clean Cu(111), bis(ethylcyclopentadienyl)ruthenium adsorbed on a full inhibitor layer of octylphosphonic acid (bound by OctPO3H2 → PC8H18O3* + ½ H2; 5.4 per nm²), less one molecule per cell,, 1.48 nm² supercell / r2SCAN+rVV10 (remark: the reference layer relaxed to a lower form) / shortest distance from the molecule's Ru to an inhibitor's H 3.10 Å / height of the precursor's Ru above the undisturbed layer's top heavy atom 2.8 Å / net Bader charge of the adsorbed molecule 0.02 e